Simulation summary

| Compound | Case | Functional | Remark | Monolayer height, measured from the uncoated surface's highest atom to the molecules' highest atom with H omitted [Å] |
|---|---|---|---|---|
| clean (001) surface of monoclinic ZrO$_2$ | ordered monolayer of the carboxylic acid C11H5F17O2 (R-COOH → RCOO* + H*, R = 1H,1H,2H,2H-perfluorodecyl, H* on a surface anion), 3.73 molecules/nm², 1 per cell | rev-vdW-DF2 | this kind of calculation missed its lab check; includes a rearrangement of the surface | 14.4 |
| adsorbate-free Co(0001) surface | ordered monolayer of the alkyne C20H38 (R-C≡CH → RCC* + ½ H2, R = octadecyl), 3.81 molecules/nm², 1 per cell | rev-vdW-DF2 | this kind of calculation missed its lab check | 17.3 |
| unpassivated (110) face of rutile-structured TiO$_2$ | ordered monolayer of the phosphonic acid C2H7O3P (R-PO(OH)2 → RPO3H* + H*, R = ethyl, H* on a surface anion), 2.61 molecules/nm², 1 per cell | rev-vdW-DF2 | this kind of calculation missed its lab check; sensitive to the slab's thickness | 3.8 |
| adsorbate-free Ir(111) surface | ordered monolayer of the phosphonic acid C6H6F9O3P (R-PO(OH)2 → RPO3H* + ½ H2, R = 1H,1H,2H,2H-perfluorohexyl), 2.62 molecules/nm², 1 per cell | rev-vdW-DF2 | this kind of calculation missed its lab check | 8.9 |
| unfunctionalized GaN(10$\bar{1}$0) | ordered monolayer of the phosphonic acid C8H19O3P (R-PO(OH)2 → RPO3H* + H*, R = octyl, H* on a surface anion), 4.06 molecules/nm², 2 per cell | rev-vdW-DF2 | this kind of calculation missed its lab check; protons moved, so the layer isn't quite the equation's product | 10.6 |
| bare ZnO(10$\bar{1}$0) in the wurtzite structure | ordered monolayer of the carboxylic acid C5H10O2 (R-COOH → RCOO* + H*, R = butyl, H* on a surface anion), 3.98 molecules/nm², 2 per cell | rev-vdW-DF2 | this kind of calculation missed its lab check | 5.9 |
| adsorbate-free Cu(100) surface | ordered monolayer of the carboxylic acid C7H5F9O2 (R-COOH → RCOO* + ½ H2, R = 1H,1H,2H,2H-perfluorohexyl), 3.16 molecules/nm², 1 per cell | rev-vdW-DF2 | this kind of calculation missed its lab check | 8.7 |
| unfunctionalized TiC(100) | ordered monolayer of the amine C8H19N (R-NH2 → RNH2*, R = octyl), 5.36 molecules/nm², 1 per cell | rev-vdW-DF2 | this kind of calculation missed its lab check | 11.6 |
| adsorbate-free Ag(111) surface | ordered monolayer of the phosphonic acid C4H11O3P (R-PO(OH)2 → RPO3* + H2, R = butyl), 3.47 molecules/nm², 1 per cell | rev-vdW-DF2 | this kind of calculation missed its lab check | 6.9 |
| adsorbate-free Al(111) surface | ordered monolayer of the thiol C4H10S (R-SH → RS* + ½ H2, R = butyl), 3.63 molecules/nm², 1 per cell | rev-vdW-DF2 | this kind of calculation missed its lab check | 5.5 |
| unpassivated (110) face of rutile-structured SnO$_2$ | ordered monolayer of the sulfonic acid C18H38O3S (R-SO3H → RSO3* + H*, R = octadecyl, H* on a surface anion), 3.11 molecules/nm², 2 per cell | rev-vdW-DF2 | this kind of calculation missed its lab check; sensitive to the slab's thickness | 14.1 |
| adsorbate-free Ru(10$\bar{1}$0) surface | ordered monolayer of the thiol C8H18S (R-SH → RS* + ½ H2, R = octyl), 3.49 molecules/nm², 2 per cell | rev-vdW-DF2 | this kind of calculation missed its lab check | 8.1 |
| adsorbate-free Au(111) surface | ordered monolayer of the phosphonic acid C11H25O4P (R-PO(OH)2 → RPO3H* + ½ H2, R = 11-hydroxyundecyl), 3.43 molecules/nm², 1 per cell | rev-vdW-DF2 | this kind of calculation missed its lab check; without the herringbone reconstruction | 12.2 |
| adsorbate-free Ta(110) surface | ordered monolayer of the phosphonic acid C8H19O3P (R-PO(OH)2 → RPO3* + H2, R = octyl), 4.35 molecules/nm², 1 per cell | rev-vdW-DF2 | this kind of calculation missed its lab check | 11.3 |
| bare WC(0001), ending in W | ordered monolayer of the thiol C18H38S (R-SH → RS* + ½ H2, R = octadecyl), 3.9 molecules per nm², 2 per cell | rev-vdW-DF2 | this kind of calculation missed its lab check | 17.3 |
| adsorbate-free Ni(111) surface | ordered monolayer of the phosphonic acid C6H7O3P (R-PO(OH)2 → RPO3* + H2, R = phenyl), 3.21 molecules/nm², 1 per cell | rev-vdW-DF2 | this kind of calculation missed its lab check | 6.8 |
| bare θ-TaN(0001), ending in Ta | ordered monolayer of the carboxylic acid C19H38O2 (R-COOH → RCOO* + ½ H2, R = octadecyl), 4.48 molecules per nm², 1 per cell | rev-vdW-DF2 | this kind of calculation missed its lab check; a carboxylate has bent over, and binds through its carbon too | 19.6 |
| bare NiAl(110) | ordered monolayer of the phosphonic acid C6H7O3P (R-PO(OH)2 → RPO3* + H2, R = phenyl), 3.46 molecules per nm², 2 per cell | rev-vdW-DF2 | this kind of calculation missed its lab check; the molecules pull a cation off the surface, and may etch it | 6.6 |
| alpha-phase Al$_2$O$_3$ with a clean exposed (1$\bar{1}$02) plane | ordered monolayer of the amine C10H6F17N (R-NH2 → RNH2*, R = 1H,1H,2H,2H-perfluorodecyl), 2.74 molecules/nm², 2 per cell | rev-vdW-DF2 | this kind of calculation missed its lab check | 11.0 |
| adsorbate-free Rh(111) surface | ordered monolayer of the phosphonic acid C18H39O3P (R-PO(OH)2 → RPO3H* + ½ H2, R = octadecyl), 3.22 molecules/nm², 1 per cell | rev-vdW-DF2 | this kind of calculation missed its lab check | 16.7 |
| bare RuAl(110) | ordered monolayer of the carboxylic acid C3H6O2 (R-COOH → RCOO* + ½ H2, R = ethyl), 3.19 molecules per nm², 2 per cell | rev-vdW-DF2 | this kind of calculation missed its lab check; r2SCAN+rVV10's magnetism here may be an artefact | 4.6 |
| diamond(111) fully terminated by H, one H per top-layer C atom | ordered monolayer of the alkyne C20H38 (C-H* + R-C≡CH → C-CH=CHR*, R = octadecyl), 4.56 molecules/nm², 1 per cell | rev-vdW-DF2 | this kind of calculation missed its lab check | 20.6 |
| unfunctionalized AlN(10$\bar{1}$0) | ordered monolayer of the amine C8H19N (R-NH2 → RNH2*, R = octyl), 4.32 molecules/nm², 2 per cell | rev-vdW-DF2 | this kind of calculation missed its lab check; protons moved, so the layer isn't quite the equation's product | 9.8 |
| clean (001) surface of monoclinic HfO$_2$ | ordered monolayer of the sulfonic acid C6H6O3S (R-SO3H → RSO3* + H*, R = phenyl, H* on a surface anion), 3.79 molecules/nm², 2 per cell | rev-vdW-DF2 | this kind of calculation missed its lab check | 5.0 |
| (110) face of Si with one Si–H bond per top-layer atom | ordered monolayer of the alkyne C8H6 (Si-H* + R-C≡CH → Si-CH=CHR*, R = phenyl), 4.79 molecules/nm², 2 per cell | rev-vdW-DF2 | this kind of calculation missed its lab check | 6.6 |
| bare tetragonal SrTiO3(001), TiO2-ended | ordered monolayer of the carboxylic acid C9H18O2 (R-COOH → RCOO* + H*, R = octyl, H* on a surface anion), 4.95 molecules per nm², 3 per cell | rev-vdW-DF2 | this kind of calculation missed its lab check | 11.3 |
| unpassivated (110) face of rutile-structured GeO$_2$ | ordered monolayer of the sulfonic acid C10H5F17O3S (R-SO3H → RSO3* + H*, R = 1H,1H,2H,2H-perfluorodecyl, H* on a surface anion), 3.74 molecules/nm², 2 per cell | rev-vdW-DF2 | this kind of calculation missed its lab check; sensitive to the slab's thickness | 15.0 |
| Ge(100)-(2×1), with one H on each dimer atom | ordered monolayer of the alkene C14H25F3 (Ge-H* + R-CH=CH2 → Ge-CH2CH2R*, R = 12,12,12-trifluorododecyl), 3.13 molecules per nm², 2 per cell | rev-vdW-DF2 | this kind of calculation missed its lab check | 12.8 |
| β-Si$_3$N$_4$(0001) (6.0 OH/nm², 6.0 NH/nm²) | ordered monolayer of the silanetriol C12H25F3O3Si (O-H* + R-Si(OH)3 → O-Si(OH)2R* + H2O, R = 12,12,12-trifluorododecyl), 4 molecules/nm², 2 per cell | rev-vdW-DF2 | this kind of calculation missed its lab check; the silanes aren't cross-linked | 18.0 |